[OFR2] Ca₃SrZn₂ [P4mm], Al incorporated on the Zn sublattice (next to 4 Ca and 4 Sr), 1 in every 8 substituted (remark: doubtful: it includes the strain energy of another functional's geometry): substitution energy = 0.06 eV
[r²SCAN+D3(BJ)-ATM] Pt5Se6Te4 [P3m1], S substituting for Se (site 4 of 6), 1 in 18 (remark: doubtful: it includes the strain energy of another functional's geometry): substitution energy = 0.05 eV
[PBEsol+D3(BJ)] stannite Cu₂GeHgS₄ [I4̄2m], Cd incorporated on the Cu sublattice, 1 in every 8 substituted (remark: doubtful: it includes the strain energy of another functional's geometry): substitution energy = 0.52 eV
[r²SCAN+rVV10] In4GaAlN6 [R3], Ge substituting for In (site 2 of 2), 1 in 8: substitution energy = 1.05 eV
[LDA] SSe₂Zn₃ [Cc], As incorporated on the S sublattice, 1 in every 6 substituted (remark: doubtful: it includes the strain energy of another functional's geometry): substitution energy = 2.62 eV
[GGA-PBEsol] Co₄HfV [F4̄3m], Sc incorporated on the Hf sublattice, 1 in every 4 substituted: substitution energy = 0.34 eV
[r²SCAN+rVV10] TiIr2 [C2/m], Fe substituting for Ir (next to 7 Ir and 5 Ti), 1 in 24 (remark: doubtful: it includes the strain energy of another functional's geometry): substitution energy = 1.07 eV
[r²SCAN] CaP [P-62m], As substituting for P (site 2 of 2), 1 in 36: substitution energy = 0.02 eV
[SevenNet-l3i5 (machine-learned potential)] Mg4STe3 [Pmn21], Cl substituting for S, 1 in 4: substitution energy = 0.17 eV
[rev-vdW-DF2] Ni₉SbTi₂ [P4/mmm], Pb incorporated on the Sb sublattice, 1 in every 4 substituted (remark: doubtful: it includes the strain energy of another functional's geometry): substitution energy = 0.97 eV
[OFR2] Sc₅Si₃ [P6₃/mcm], Lu incorporated on the Sc sublattice (15-fold site), 1 in every 30 substituted (remark: doubtful: it includes the strain energy of another functional's geometry): substitution energy = 0.08 eV
[GGA-PBEsol] CuMgS₄Sn [Imma], Zn incorporated on the Mg sublattice, 1 in every 4 substituted: substitution energy = 1.51 eV
[AM05] L12 AgPt₃ [Pm3̄m], Sc incorporated on the Ag sublattice, 1 in every 8 substituted (remark: doubtful: it includes the strain energy of another functional's geometry): substitution energy = -4.18 eV
[HSE] Al₃Zn [C2/m], In incorporated on the Zn sublattice, 1 in every 9 substituted: substitution energy = 0.43 eV
[HSE] Mg2VRh5B2 [P4/mbm], Fe substituting for V, 1 in 4: substitution energy = -0.02 eV
[r²SCAN] IrPtZnZr [I4̄m2], Nb incorporated on the Zr sublattice, 1 in every 8 substituted: substitution energy = 0.99 eV
[HSE] AsInPd₃ [P1], Hg incorporated on the In sublattice (site 1 of 2), 1 in every 6 substituted (remark: doubtful: it includes the strain energy of another functional's geometry): substitution energy = 0.91 eV
[PET-MAD-S 1.6 (machine-learned potential)] Al₂RaTe₄ [I422], Cs incorporated on the Ra sublattice, 1 in every 4 substituted: substitution energy = 1.29 eV
[PET-MAD-S 1.6 (machine-learned potential)] Pb6SSe2Te3 [P3m1], P substituting for Se (site 2 of 2), 1 in 8: substitution energy = 1.33 eV
[HSE] BiF₆Ni [R3̄], Zn incorporated on the Ni sublattice, 1 in every 4 substituted (remark: doubtful: it includes the strain energy of another functional's geometry): substitution energy = -0.07 eV
[PET-OMAD-S (machine-learned potential)] AlAs₄In₅P₂ [P3m1], C incorporated on the P sublattice (next to 3 Al and 1 In), 1 in every 8 substituted: substitution energy = 3.19 eV
[r²SCAN] CsCl-type MnNi, Cd incorporated on the Mn sublattice, 1 in every 16 substituted: substitution energy = 0.96 eV
[r²SCAN+rVV10] Ge4SSe3 [P21], Sb substituting for Ge (site 4 of 4), 1 in 16: substitution energy = 0.83 eV
[r²SCAN] hcp silver, substitutional Ni atom, 1 in every 36 substituted (remark: doubtful): substitution energy = 1.01 eV
[r²SCAN] ZnTiNb2O8 [P2], Cd substituting for Zn, 1 in 4: substitution energy = 0.67 eV
[MS1] Hf₂S₄TaTe₂ [P3m1], Sb incorporated on the Te sublattice (next to 3 Ta), 1 in every 8 substituted (remark: doubtful: it includes the strain energy of another functional's geometry): substitution energy = 0.82 eV
[optB88-vdW] Hg₄Se₃Te₃Zn₂ [P3m1], Cd incorporated on the Zn sublattice (next to 4 Se), 1 in every 6 substituted (remark: doubtful: it includes the strain energy of another functional's geometry): substitution energy = -0.26 eV
[GGA-PBEsol] NiPtRhW [I4̄m2], Cu incorporated on the Pt sublattice, 1 in every 8 substituted: substitution energy = 1.06 eV
[optB88-vdW] In2TeSe [R-3m], Cl substituting for Se, 1 in 7 (remark: doubtful: it includes the strain energy of another functional's geometry): substitution energy = -0.77 eV
[r²SCAN] GeSi₂ [P2/m], P incorporated on the Si sublattice (next to 2 Ge and 2 Si), 1 in every 16 substituted: substitution energy = 0.40 eV
[r²SCAN+rVV10] Bi₂O₄Sr [C2/m], P incorporated on the O sublattice (site 2 of 4), 1 in every 16 substituted: substitution energy = 4.94 eV
[r²SCAN+rVV10] cadmium indium selenide [Fmm2], Sc incorporated on the In sublattice (site 2 of 2), 1 in every 8 substituted: substitution energy = -2.23 eV